Simulation summary

## the gas-phase protolysis NbCl5 + CH3SH → Nb(CH3S)Cl4 + HCl
ωB97X-D3(BJ) results
internuclear separation of the reacting Nb–Cl bond in the first reactant: 2.30 Å
Mayer bond order of the reacting Nb-Cl bond in the first reactant: 1.13
q<sub>Hirshfeld</sub>(Nb) in the first reactant: 0.74 e
second reactant's reacting H–S bond length: 1.34 Å
MBO(H–S) for the reacting bond in the second reactant: 0.98

## vapor-phase conversion of Nb(CH₃O)₅ and AlCl₃ into Nb(CH₃O)₄Cl and Al(CH₃O)Cl₂ by exchange of ligands
ωB97X-D3(BJ) results
length of the new niobium–chlorine bond in the first reaction product: 2.39 Å
BO_Mayer(Nb–Cl) of the new bond in product 1: 0.84
q<sub>Hirshfeld</sub>(Nb) in product 1: 0.94 e
newly formed Al–O bond distance in product 2: 1.67 Å
Mayer bond order of the second product's new aluminum–oxygen bond: 1.25
Al Hirshfeld charge (product 2): 0.60 e